Rb3PbMn2F9 (P-3m1) by r2SCAN+U shifted to the HSE06 gap → photon energy at which the direct absorption coefficient reaches 1 μm⁻¹ 5.22 eV, calculated excess of the optical onset over the energy gap 0.17 eV, photon energy at which the direct absorption coefficient reaches 10 μm⁻¹ 5.24 eV, linear absorption coefficient (direct transitions, 589 nm) 0.00 per μm, ideal PCE at 0.5 μm absorber thickness (direct transitions only) 0.0 %